First-principles data

When F on O's site next to Mg on Hf's site in HfO2 [Pca21] (charge 0, spin 1/2, on the O site with 3 Hf at a mean 2.10 Å, about C1 symmetry, nucleus: Hf with 7 O at 2.02 to 2.24 Å, 2.24 Å from the atom with the most spin) is calculated with r2SCAN on HSE06 geometries (remark: this charge is never the stable one; the electron may be partly the host's own; the isotropic part lacks core polarization), the isotropic hyperfine coupling constant of ¹⁷⁷Hf is -15.5 MHz and the dipolar ¹⁷⁷Hf hyperfine coupling constant T (A∥ = a_iso + 2T) is 0.27 MHz.

We ran DD-PBE0 on HSE06 geometries on the point defect Ag(Hf) in ordered Hf0.5Zr0.5O2 [Pc] (polar orthorhombic phase, Hf and Zr in alternate (001) planes, charge 0, spin 1/2, about C1 symmetry, nucleus: Hf with 8 O at 2.04 to 2.69 Å, 2.69 Å from the atom with the most spin) (remark: hardly checked against measurements for such a metal; the isotropic part lacks core polarization) and found that its isotropic hyperfine coupling constant of ¹⁷⁷Hf is -8.44 MHz and its dipolar ¹⁷⁷Hf hyperfine coupling constant T (A∥ = a_iso + 2T) is -0.40 MHz.